Computed values

LaZn on Si(110) by r²SCAN → interface energy -0.51 J/m²
CoGa₃/Cd₂SeTe(001) by r²SCAN → interface energy 0.78 J/m²
LaS/ZnO(0001̄) by r²SCAN → interface energy -1.73 J/m²
Yb3Si5 on ZnSe(001) by r²SCAN → interface energy -0.77 J/m²
ZrSi/AlGaAs₂(001) by r²SCAN → interface energy 0.73 J/m²
ZrCo on 3C-SiC(110) by r²SCAN → interface energy 1.20 J/m²
VCo₂Ga/ZnO(0001) by r²SCAN → interface energy 0.50 J/m²
Ni on InP(001) by r²SCAN → interface energy -0.10 J/m²
Ga/InGaP₂(001) by r²SCAN → interface energy 0.71 J/m²
Rh/InGaAs₂(001) by r²SCAN → interface energy 0.09 J/m²
TaN on CdSe(10-10) by r²SCAN → interface energy 0.05 J/m²
MoN on ZnO(10-10) by r²SCAN → interface energy 0.25 J/m²
ErGa2 on α-Ga2O3(0001) by r²SCAN → interface energy -1.69 J/m²
VN/InAlP₂(110) by r²SCAN → interface energy 1.31 J/m²
Cr₃Si/AlGaN₂(0001) by r²SCAN → interface energy 2.47 J/m²
LuB₂/β-Ga₂O₃(001) by r²SCAN → interface energy -2.57 J/m²